Computed values

HSE06 on r2SCAN geometries predicts that an In atom (with a share of the trapped electrons; neighbours O at 2.14, 2.21, 2.30 and 2.42 Å; nearest metal Zn at 2.61 Å; 4.13 Å from the defect) at an O vacancy holding one H (charge -1; as H on metal; the missing O was bonded to 1 Ga and 2 Zn; nearest metals Ga at 1.6 Å, Zn at 2.4 Å, Zn at 2.8 Å, Zn at 3.3 Å and Ga at 3.3 Å) in a-InGaZnO4 at a low density of 5.53 g/cm³ (remark: such values missed their lab check, which had only other elements; a learned potential made the glass; metals trap two of the electrons, and in HSE06 such forms are almost never as stable as charge +1) has a ¹¹⁵In quadrupole coupling C_Q (eQV_zz/h) of -257 MHz and an electric field gradient asymmetry parameter of 0.06.